Formula & Case & Method & Remark & Passivation reaction energy (negative if exothermic) exchanging atoms with fcc Al and Si (Fermi level at mid-gap of Si) [eV] \\
\hline
SiO2 on (001)-oriented Si (structure model 3) & Si dangling bond (backed by three Si, a centre of the Pb family) with Al in place of the Si near the interface, in the silicon, 0.9 Å away from interface 1 & DFT (r2SCAN) & one site in one model; not checked against measurements & 0.14 \\